Simulation summary

r2SCAN+rVV10 run on tetragonal RuNiSi4 (P4/mmm, tetragonal) finished: average volume per atom = 14 A^3/atom
r2SCAN run on Zn4Sn4SbP7 (P1) finished: average volume per atom = 24 A^3/atom